Calculated properties

Hf⁺ + Cl + 2e⁻ channel of gas-phase HfCl electron ionization by r2SCAN-D4//ωB97X-D3(BJ) (remark: not checked against measurements; includes a large, rough spin-orbit shift; an atom's spin-orbit lowering may be too small) -> minimum energy thermochemically required for the reaction at 0 K 11.66 eV
polar orthorhombic (Pca21) ZrO2 with N on 6.25% of the anion sites and compensating vacancies on 3.12% of the O sites, Zr32O58N4 supercell, cell shape and volume relaxed to zero stress by r2SCAN+rVV10 (remark: the polar phase is strongly distorted; a more distorted form of the stress-free polar phase is lower) -> ECN of Zr 6.6, average first-shell bond length of Zr 2.149 Å, ECN of N 3.8, average first-shell bond length of N 2.162 Å, ECN of O 3.4, average first-shell bond length of O 2.147 Å
Cr on W's site beside O on Se's site in free-standing monolayer 2H-WSe2 by HSE06 (remark: such sites, shapes and spins missed their lab check) -> nearest-neighbor distance of the Cr atom (to O) in the 0 charge state 2.01 Å, Cr Bader charge, charge state 0 1.19 e, nearest-neighbor distance of the O atom (to Cr) in the 0 charge state 2.01 Å, O Bader charge, charge state 0 -1.16 e, nearest-neighbor distance of the Cr atom (to O) in the -1 charge state 1.99 Å, Cr Bader charge, charge state -1 1.21 e
supported Mo_3 cluster on (2×1) Si(100) with a non-alternating OH/H termination (one of each per dimer, OH on one side of the row only), minimum-energy geometry found, adsorbate–surface reaction allowed by r2SCAN+rVV10 (remark: an atom lies within the surface; it reacts with the surface, and a lower structure may well be missing) -> shortest Mo-Mo internuclear distance in the cluster 2.34 Å, shortest distance to a surface H atom 1.70 Å, net spin magnetization of the cluster by Hirshfeld partitioning 0.0 μB, energy to detach the cluster from the support with its shape held frozen (positive if bound) 8.14 eV
gaseous Rh(NO), name: nitrosylrhodium by ωB97M-V//ωB97X-D3(BJ) -> cation relaxation energy (E_relaxed − E_neutral geometry) -0.26 eV, energy change of the anion on relaxation from the neutral geometry -0.08 eV
amorphous InGaZnO4 (a-InGaZnO4), Ga atom (bonded to 4 O; 2.59 Å from the defect) at interstitial H (charge -1; as a hydroxyl; nearest metals Zn at 2.3 Å, Ga at 2.3 Å, Ga at 2.5 Å, Ga at 2.6 Å and Zn at 2.9 Å) by HSE06 on r2SCAN geometries (remark: such values missed their lab check; a learned potential made the glass; it may ionize in a larger cell; metals trap two of the electrons, and in HSE06 such forms are almost never as stable as charge +1) -> ⁷¹Ga quadrupole coupling constant (C_Q) 10.8 MHz
a-In-Zn-O (cation ratio In:Zn = 1:5), H atom (of a hydroxyl; nearest O at 0.977 and 1.93 Å; its O has Zn at 1.99 Å (which has 4 O), Zn at 2.00 Å (4 O), Zn at 2.08 Å (4 O)) at interstitial H (charge +1; as a hydroxyl; nearest metals Zn at 2.5 Å, Zn at 2.5 Å, Zn at 2.5 Å, Zn at 2.6 Å and Zn at 2.7 Å) by HSE06 on r2SCAN geometries (remark: such values missed their lab check, which had only other elements; a learned potential made the glass) -> electric quadrupole coupling constant C_Q of the ²H nucleus 0.257 MHz, quadrupolar asymmetry parameter ηQ 0.02
interface between two L1_2-Al3Sc(111) slabs with 8.1 interfacial O atoms per nm², sequence from the lowest layer up, close-packed rows parallel, top and bottom leads aligned by PBEsol + Landauer transport (remark: the same calculation in r2SCAN missed its lab check on sharp joins of pure metals; an idealized interface; a lower structure may exist) -> resistance–area product (RA) 2.22 fΩ m², average electron reflection coefficient 54.5 %, Landauer conductance per unit area 0.2460 ×10¹⁵ S/m²
zinc blende SiGe (#216), boron-vacancy pair (B_Ge–Vac_Si), an ordered alloy, charge -1, spin 1, about C3v symmetry, nucleus: Ge with 4 Si at 2.40 to 2.42 Å, 4.09 Å from the atom with the most spin, mean of 6 alike by r2SCAN on HSE06 geometries (remark: the ground state is unsure; the isotropic part lacks core polarization) -> ⁷³Ge isotropic HF parameter a -5.44 MHz, ⁷³Ge axial hyperfine parameter b (defined by A∥ = a + 2b) -0.95 MHz
the reaction SiFI3* → SiI3* + F* on Si-terminated C49-TiSi2(021) (axes a < c < b) by harmonic transition-state theory on RPBE//rev-vdW-DF2 (remark: the surface itself rearranges; an adsorbate has partly split; the path may rise further; only an estimate, as no saddle converged) -> log10 of the backward rate constant in site⁻¹ s⁻¹ at 300 °C and unit coverages 8.2
conversion of aqueous [Ca(NH3)(H2O)7]²⁺ to [Ca(NH3)(OH)(H2O)4]⁺ and H⁺ accompanied by loss of 2 H2O molecules by r2SCAN-D4/SMD//B3LYP-D4 with no outer waters and a literature proton hydration energy (remark: the same calculation in ωB97M-V/SMD missed its lab check; the method's mean absolute error on like measurements is 4.0 log units) -> acidity constant pK_a at 25 °C 14.9
the gas-phase ion-pair formation e⁻ + Mo(OH) → Mo⁺ + OH⁻ + e⁻ by ωB97M-V//ωB97X-D3(BJ) (remark: not checked against measurements) -> minimum energy thermochemically required for the reaction at 0 K 8.83 eV
SrPtGe (P213), r2SCAN structure by LAK -> resistivity–mean free path product, constant-λ approximation 41.7 ×10⁻¹⁶ Ω m²
VSi2 (#180), (0001)-plane stacking fault, rigid-body shift (1/6)[2-1-10] by r²SCAN (remark: rough) -> excess volume per unit fault area, ΔV/A 0.08 Å
non-crystalline In–Ga–Zn oxide with [In]:[Ga]:[Zn] = 1:1:2, In atom (neighbours O at 2.05, 2.09, 2.11, 2.14 and 2.18 Å; nearest metal Zn at 3.03 Å; 4.65 Å from the defect) at an O vacancy (charge +1; the missing O was bonded to 1 In and 2 Ga; nearest metals Ga at 1.8 Å, Ga at 1.8 Å, In at 2.3 Å, Zn at 3.1 Å and Ga at 3.4 Å) by HSE06 on r2SCAN geometries (remark: a learned potential made the glass; this form is never the stable one in HSE06) -> Ns↑ − Ns↓ in the atom's PAW sphere 0.003 electrons, p contribution to the atom's net spin in its projector augmented-wave (PAW) sphere 0.003 electrons, d contribution to the atomic spin moment inside the PAW sphere 0.002 electrons
H_O (one H on an O site) in amorphous In-Ga-Zn oxide with In:Ga:Zn = 2:3:1, q = 0, H–Ga = 1.67 Å, nearest O at 2.43 Å from H by r²SCAN (remark: a learned potential made the glass) -> Bader charge of H -0.50 e